Computed values

formula & system & functional & Al-C distance at the transition state (a bond that the reaction breaks) [Å] & lower bound on the transition state's imaginary frequency [cm-1] \\
\hline
bare Ta(110) & reaction AlMe2* → AlMe* + Me* (further dissociation; following AlMe3 → AlMe2* + Me*; the grafted Al is bonded to four Ta of the surface), 1.23 nm² cell & r2SCAN+rVV10 & 2.58 & 147 \\